Calculated properties

| crystal | system | theory | remark | result |
|---|---|---|---|---|
| the aqueous cleavage of the Sn-O bond of Sn(OH)-OSnOH (a cluster model of SnO) by HF with H3O⁺ | 3 further explicit waters, etchant at 1 mol/L, its parts already together, a path on which the metal first binds the new group | ωB97M-V/SMD//B3LYP-D4 | this method missed its lab check; rough, as its top isn't a saddle; the metal has fewer neighbors than in many solids, so may react far more easily than its film; the metal may hold too few waters; ωB97M-V's barriers on metals are below measured ones; forms with a further bridge, which can be much lower, were left out | largest free energy barrier at 25 °C measured from the reactants or any preceding minimum 37.3 kJ/mol; log10(k$_{Eyring}$/s⁻¹) per bond at 25 °C with 1 mol/L pre-associated etchant 6.3 |
| aqueous oxidation of the Ge-Ge bond of Ge(OH)2-Ge on an edge of a ten-atom cage cut from germanium and capped with H, as on a (100) face (a cluster model of germanium) by peracetic acid | 1 M etchant, +3 explicit H2O, multi-step oxidation | ωB97M-V/C-PCM//B3LYP-D4 | this method missed its lab check; B3LYP-D4 and ωB97M-V disagree, so the saddle may be misplaced; probably too high, as this functional overestimates saddles with a long O-O bond; ωB97M-V's barriers for Ge and SiGe are far above those from measured etch rates | largest free energy barrier at 25 °C measured from the reactants or any preceding minimum 114.0 kJ/mol; lg(k/s⁻¹) per bond from Eyring theory at 25 °C and c(etchant) = 1 mol/L -7.2 |
| the aqueous cleavage of the Ti-O bond of Ti(OH)2F-OTi(OH)3 (a cluster model of TiO2) by F⁻ | 3 further explicit waters, etchant at 1 mol/L, an alternative to the lowest path found, a path on which the metal first binds the new group | ωB97M-V/C-PCM//B3LYP-D4 | this method missed its lab check; the metal has fewer neighbors than in many solids, so may react far more easily than its film; the metal may hold too few waters; ωB97M-V's barriers on metals are below measured ones; forms with a further bridge, which can be much lower, were left out | largest free energy barrier at 25 °C measured from the reactants or any preceding minimum 52.8 kJ/mol |
| Sc silicate Sc-O scission by HF with H$_{3}$O⁺ (aqueous, cluster model Sc(OH)$_{2}$(H$_{2}$O)-OSi(OH)$_{3}$) | 3 more waters included explicitly, 1 mol dm⁻³ etchant with its components already associated, metal first takes up the new ligand | PBE0-D3(BJ)/SMD//B3LYP-D4 | this method missed its lab check; the metal has fewer neighbors than in many solids, so may react far more easily than its film; the metal may hold too few waters; ωB97M-V's barriers on metals are below measured ones; forms with a further bridge, which can be much lower, were left out | largest free energy barrier at 25 °C measured from the reactants or any preceding minimum 54.3 kJ/mol; log10(k$_{Eyring}$/s⁻¹) per bond at 25 °C with 1 mol/L pre-associated etchant 3.3 |
| oxidative attack of aqueous H$_{2}$SO$_{5}$ on the Si–C bond of the Si(OSiH$_{3}$)(OH)$_{2}$-CH$_{3}$ cluster used to model a low-κ organosilicate | 3 extra waters included explicitly, relative to the preassociated etchant at 1 M, multistep oxidation path | PBE0-D3(BJ)/SMD//B3LYP-D4 | this method missed its lab check | largest free energy barrier at 25 °C measured from the reactants or any preceding minimum 132.4 kJ/mol; log10(k$_{Eyring}$/s⁻¹) per bond at 25 °C with 1 mol/L pre-associated etchant -10.4 |
| the aqueous cleavage of the Ge-Ge bond of Ge(GeH3)(OH)2-GeH3 (a cluster model of germanium) by F⁻ | 2 further explicit waters, etchant at 1 mol/L, an alternative to the lowest path found, direct path with no adduct | ωB97M-V/C-PCM//B3LYP-D4 | this method missed its lab check; ωB97M-V's barriers for Ge and SiGe are far above those from measured etch rates | largest free energy barrier at 25 °C measured from the reactants or any preceding minimum 89.3 kJ/mol |
| Si–H bond of SiH(GeH$_{3}$)$_{2}$–H, a SiGe cluster model, cleaved by OH⁻ with N(CH$_{3}$)$_{4}$⁺ in water | 1 M pre-complexed etchant, +3 explicit H2O, associative route, alternative to the lowest route found | ωB97M-V/SMD//B3LYP-D4 | this method missed its lab check | largest free energy barrier at 25 °C measured from the reactants or any preceding minimum 74.9 kJ/mol |
| the aqueous cleavage of the Ge-Ge bond of GeH(OH)2-GeH3 (a cluster model of germanium) by F⁻ with NH4⁺ | 3 further explicit waters, etchant at 1 mol/L, its parts already together, direct path with no adduct | r²SCAN-D4/SMD//B3LYP-D4 | this method missed its lab check; ωB97M-V's barriers for Ge and SiGe are far above those from measured etch rates | largest free energy barrier at 25 °C measured from the reactants or any preceding minimum 112.8 kJ/mol; log10(k$_{Eyring}$/s⁻¹) per bond at 25 °C with 1 mol/L pre-associated etchant -7.0 |
| the aqueous cleavage of the Sn-N bond of SnF3-NHSn(OH)3 (a cluster model of the oxidised surface of a nitride of Sn) by HF | 3 further explicit waters, etchant at 1 mol/L, a path on which the metal first binds the new group | ωB97M-V/SMD//B3LYP-D4 | this method missed its lab check; rough, as its top isn't a saddle; the metal has fewer neighbors than in many solids, so may react far more easily than its film; the metal may hold too few waters; ωB97M-V's barriers on metals are below measured ones; forms with a further bridge, which can be much lower, were left out | largest free energy barrier at 25 °C measured from the reactants or any preceding minimum 96.0 kJ/mol; lg(k/s⁻¹) per bond from Eyring theory at 25 °C and c(etchant) = 1 mol/L -4.0 |
| solution-phase oxidation by ClO⁻ of the Ge–Si linkage in Ge(SiH$_{3}$)$_{3}$–SiH$_{3}$ (a cluster mimicking SiGe, with water as solvent) | 1 M etchant, +3 explicit H2O, multi-step oxidation | ωB97M-V/SMD//B3LYP-D4 | this method missed its lab check; only the oxidant's O transfer was searched, and its Cl transfer may be much faster; ωB97M-V's barriers for Ge and SiGe are far above those from measured etch rates | largest free energy barrier at 25 °C measured from the reactants or any preceding minimum 51.6 kJ/mol; lg(k/s⁻¹) per bond from Eyring theory at 25 °C and c(etchant) = 1 mol/L 3.8; Eyring log(k$_{2}$/M⁻¹ s⁻¹) per bond at 25 °C and infinite dilution 3.8 |
| the aqueous oxidation of the Si-Si bond of SiHF2-SiH3 (a cluster model of silicon) by H2O2 with NH3 | 3 further explicit waters, etchant at 1 mol/L, its parts already together, an alternative to the lowest path found, multistep oxidation | DLPNO-CCSD(T)/CBS//B3LYP-D4 plus ωB97M-V/SMD solvation | this method missed its lab check | largest free energy barrier at 25 °C measured from the reactants or any preceding minimum 35.6 kJ/mol |
| aqueous cleavage of the Si-Ge bond of SiH2-Ge on an edge of a ten-atom cage cut from silicon and capped with H, as on a (100) face, with Si elsewhere (a cluster model of SiGe) by F⁻ | associative pathway, 3 additional explicit waters, etchant concentration 1 mol/L | ωB97M-V/SMD//B3LYP-D4 | this method missed its lab check; ωB97M-V's barriers for Ge and SiGe are far above those from measured etch rates | largest free energy barrier at 25 °C measured from the reactants or any preceding minimum 85.3 kJ/mol; lg(k/s⁻¹) per bond from Eyring theory at 25 °C and c(etchant) = 1 mol/L -2.2; Eyring log(k$_{2}$/M⁻¹ s⁻¹) per bond at 25 °C and infinite dilution -2.2 |
| Hf–O bond cleavage by F⁻ in the hafnium silicate cluster model HfF$_{3}$-OSi(OH)$_{3}$ in aqueous solution | 3 additional explicit water molecules, 1 M etchant, pathway in which the metal first binds the incoming group | ωB97M-V/C-PCM//B3LYP-D4 | this method missed its lab check; the metal has fewer neighbors than in many solids, so may react far more easily than its film; the metal may hold too few waters; ωB97M-V's barriers on metals are below measured ones; forms with a further bridge, which can be much lower, were left out | largest free energy barrier at 25 °C measured from the reactants or any preceding minimum 53.7 kJ/mol; lg(k/s⁻¹) per bond from Eyring theory at 25 °C and c(etchant) = 1 mol/L 3.4 |
| splitting of the silicon model compound SiH(SiH$_{3}$)$_{2}$-SiH$_{3}$ at the Si-Si bond by the F⁻ anion in water | associative pathway, 3 additional explicit waters, etchant concentration 1 mol/L | LC-ωPBE-D3(BJ)/SMD//B3LYP-D4 | this method missed its lab check | largest free energy barrier at 25 °C measured from the reactants or any preceding minimum 131.1 kJ/mol; lg(k/s⁻¹) per bond from Eyring theory at 25 °C and c(etchant) = 1 mol/L -10.2 |
| reaction SiF$_{3}$-SiH$_{2}$SiH$_{3}$ + HF$_{2}$⁻ (Si-Si cleavage, aqueous, Si cluster model) | associative pathway, 3 additional explicit waters, etchant concentration 1 mol/L | r²SCAN-D4/SMD//B3LYP-D4 | this method missed its lab check | largest free energy barrier at 25 °C measured from the reactants or any preceding minimum 46.1 kJ/mol; lg(k/s⁻¹) per bond from Eyring theory at 25 °C and c(etchant) = 1 mol/L 4.7 |
| reaction Si(SiH$_{3}$)$_{2}$F-SiH$_{3}$ + NH$_{2}$O⁻ (Si-Si cleavage, aqueous, Si cluster model) | associative pathway, 3 additional explicit waters, etchant concentration 1 mol/L | r²SCAN-D4/SMD//B3LYP-D4 | this method missed its lab check; rough, as its top isn't a saddle | largest free energy barrier at 25 °C measured from the reactants or any preceding on- or off-pathway minimum 64.4 kJ/mol; lg(k/s⁻¹) per bond from Eyring theory at 25 °C and c(etchant) = 1 mol/L 1.5 |
| oxidation of the Si-Sn bond in the SiGeSn cluster model SiH$_{3}$-SnH$_{3}$ by aqueous peracetic acid | 1 M etchant, +3 explicit H2O, multi-step oxidation | r²SCAN-D4/SMD//B3LYP-D4 | this method missed its lab check | largest free energy barrier at 25 °C measured from the reactants or any preceding minimum 82.0 kJ/mol; lg(k/s⁻¹) per bond from Eyring theory at 25 °C and c(etchant) = 1 mol/L -1.6 |
| the aqueous cleavage of the Si-O bond of Si(OH)2-O in the ring Si(OH)2O(SiH2O) (a cluster model of strained SiO2) by OH⁻ with N(CH3)4⁺ | 3 further explicit waters, etchant at 1 mol/L, its parts already together, associative path | PBE0-D3(BJ)/SMD//B3LYP-D4 | this method missed its lab check | largest free energy barrier at 25 °C measured from the reactants or any preceding minimum 36.8 kJ/mol; log10(k$_{Eyring}$/s⁻¹) per bond at 25 °C with 1 mol/L pre-associated etchant 6.3 |
| reaction Si(OH)$_{3}$-Si(SiH$_{3}$)$_{3}$ + HF$_{2}$⁻ (Si-Si cleavage, aqueous, Si cluster model) | associative pathway, 3 additional explicit waters, etchant concentration 1 mol/L | ωB97M-V/C-PCM//B3LYP-D4 | this method missed its lab check | largest free energy barrier at 25 °C measured from the reactants or any preceding minimum 49.0 kJ/mol; lg(k/s⁻¹) per bond from Eyring theory at 25 °C and c(etchant) = 1 mol/L 4.2 |
| Ti-O bond breaking by HF(aq) plus H$_{3}$O⁺(aq) in TiO$_{2}$ modeled as a Ti(OH)F$_{2}$-OTi(OH)$_{3}$ cluster | 3 more waters included explicitly, 1 mol dm⁻³ etchant with its components already associated, metal first takes up the new ligand | ωB97M-V/SMD//B3LYP-D4 | this method missed its lab check; the metal has fewer neighbors than in many solids, so may react far more easily than its film; the metal may hold too few waters; ωB97M-V's barriers on metals are below measured ones; forms with a further bridge, which can be much lower, were left out | largest free energy barrier at 25 °C measured from the reactants or any preceding minimum 57.1 kJ/mol; log10(k$_{Eyring}$/s⁻¹) per bond at 25 °C with 1 mol/L pre-associated etchant 2.8 |
| hydrolysis of the Si–H bond of the silicon cluster model Si(SiH$_{3}$)$_{3}$-H in water | without additional explicit water molecules, etchant 1 mol L⁻¹, direct path (no adduct) | LC-ωPBE-D3(BJ)/SMD//B3LYP-D4 | this method missed its lab check | largest free energy barrier at 25 °C measured from the reactants or any preceding minimum 195.0 kJ/mol; log10(k$_{Eyring}$/s⁻¹) per bond at 25 °C in pure water -21.4 |
| aqueous cleavage of the Si-Si bond of SiF3-SiH2PH2 (a cluster model of phosphorus-doped silicon) by HF | associative pathway, 3 additional explicit waters, etchant concentration 1 mol/L | DLPNO-CCSD(T)/CBS//B3LYP-D4 plus ωB97M-V/SMD solvation | this method missed its lab check | largest free energy barrier at 25 °C measured from the reactants or any preceding minimum 119.8 kJ/mol; lg(k/s⁻¹) per bond from Eyring theory at 25 °C and c(etchant) = 1 mol/L -8.2 |
| the aqueous cleavage of the Ge-Ge bond of GeH2(GeH3)-GeH3 (a cluster model of germanium) by HF2⁻ | 2 further explicit waters, etchant at 1 mol/L, direct path with no adduct | LC-ωPBE-D3(BJ)/SMD//B3LYP-D4 | this method missed its lab check; a lower path may exist; ωB97M-V's barriers for Ge and SiGe are far above those from measured etch rates | largest free energy barrier at 25 °C measured from the reactants or any preceding minimum 163.4 kJ/mol; lg(k/s⁻¹) per bond from Eyring theory at 25 °C and c(etchant) = 1 mol/L -15.8 |
| aqueous oxidation of the Si-Sb bond of Si(OH)3-SbH2 (a cluster model of antimony-doped silicon) by peracetic acid | 3 further explicit waters, etchant at 1 mol/L, a third alternative to the lowest path found, multistep oxidation | r²SCAN-D4/SMD//B3LYP-D4 | this method missed its lab check; rough, as a constrained structure stands in for a saddle | largest free energy barrier at 25 °C measured from the reactants or any preceding minimum 38.5 kJ/mol |
| aqueous-phase hydrolysis of the Si-O linkage by water in the Si(OH)$_{2}$F-OSi(OH)$_{3}$ cluster representing SiO$_{2}$ | pure water, 2 explicit water molecules added, via the associative pathway | PBE0-D3(BJ)/SMD//B3LYP-D4 | this method missed its lab check | largest free energy barrier at 25 °C measured from the reactants or any preceding minimum 58.8 kJ/mol; log10(k$_{Eyring}$/s⁻¹) per bond at 25 °C in pure water 2.5 |
| Si–O bond cleavage in Si(OH)$_{3}$-OSi(OH)$_{2}$F (a cluster model of SiO$_{2}$) by HF$_{2}$⁻ in aqueous solution | associative pathway, 3 additional explicit waters, etchant concentration 1 mol/L | r²SCAN-D4/SMD//B3LYP-D4 | this method missed its lab check | largest free energy barrier at 25 °C measured from the reactants or any preceding minimum 54.9 kJ/mol; lg(k/s⁻¹) per bond from Eyring theory at 25 °C and c(etchant) = 1 mol/L 3.2 |
| the aqueous cleavage of the Zr-N bond of ZrF3-NH2 (a cluster model of the oxidised surface of a nitride of Zr) by acid hydrolysis with H3O⁺ | 3 further explicit waters, etchant at 1 mol/L, hydrolysis | LC-ωPBE-D3(BJ)/SMD//B3LYP-D4 | this method missed its lab check; the metal has fewer neighbors than in many solids, so may react far more easily than its film; the metal may hold too few waters; ωB97M-V's barriers on metals are below measured ones | largest free energy barrier at 25 °C measured from the reactants or any preceding minimum 48.2 kJ/mol; lg(k/s⁻¹) per bond from Eyring theory at 25 °C and c(etchant) = 1 mol/L 4.4 |
| aqueous oxidation of the Si-H bond of Si-H on the dimer of a nine-atom cage cut from Si(100) and capped with H (a cluster model of silicon) by H2O2 with HF | one-step oxidation mechanism, with 3 additional explicit waters, etchant as a preformed complex at 1 M | PBE0-D3(BJ)/SMD//B3LYP-D4 | this method missed its lab check | largest free energy barrier at 25 °C measured from the reactants or any preceding minimum 125.2 kJ/mol; log10(k$_{Eyring}$/s⁻¹) per bond at 25 °C with 1 mol/L pre-associated etchant -9.1 |
| aqueous Ga–As oxidation reaction between H$_{2}$O$_{2}$ and the Ga(OH)$_{2}$(H$_{2}$O)–AsH$_{2}$ molecular cluster model of GaAs | 1 further explicit water, etchant at 1 mol/L, a second alternative to the lowest path found, multistep oxidation | ωB97M-V/C-PCM//B3LYP-D4 | this method missed its lab check; probably too high, as this functional overestimates saddles with a long O-O bond; the metal has fewer neighbors than in many solids, so may react far more easily than its film; the metal may hold too few waters; ωB97M-V's barriers on metals are below measured ones | largest free energy barrier at 25 °C measured from the reactants or any preceding minimum 122.6 kJ/mol |
| aqueous Ge–Si oxidation reaction between H$_{2}$O$_{2}$ and the Ge(SiH$_{3}$)(OH)$_{2}$–SiH$_{3}$ molecular cluster model of SiGe | 1 additional explicit water molecule(s), etchant 1 mol/L, stepwise oxidation | PBE0-D3(BJ)/SMD//B3LYP-D4 | this method missed its lab check; ωB97M-V's barriers for Ge and SiGe are far above those from measured etch rates | largest free energy barrier at 25 °C measured from the reactants or any preceding minimum 89.1 kJ/mol; lg(k/s⁻¹) per bond from Eyring theory at 25 °C and c(etchant) = 1 mol/L -2.8 |
| the aqueous cleavage of the Sn-O bond of Sn(OH)-OSnOH (a cluster model of SnO) by H2O2 (keeping its O-O bond) | 3 further explicit waters, etchant at 1 mol/L, an alternative to the lowest path found, direct path with no adduct | ωB97M-V/SMD//B3LYP-D4 | this method missed its lab check; the metal has fewer neighbors than in many solids, so may react far more easily than its film; the metal may hold too few waters; ωB97M-V's barriers on metals are below measured ones; forms with a further bridge, which can be much lower, were left out | largest free energy barrier at 25 °C measured from the reactants or any preceding minimum 42.5 kJ/mol |
| F⁻-induced Si–O bond scission in the SiO$_{2}$ model cluster Si(OSiH$_{3}$)(OH)$_{2}$-OSiH$_{3}$ in water | no further explicit solvent waters, etchant at 1 M, associative pathway | PBE0-D3(BJ)/SMD//B3LYP-D4 | this method missed its lab check; with so few waters the barrier may be far off | largest free energy barrier at 25 °C measured from the reactants or any preceding minimum 41.0 kJ/mol; lg(k/s⁻¹) per bond from Eyring theory at 25 °C and c(etchant) = 1 mol/L 5.6 |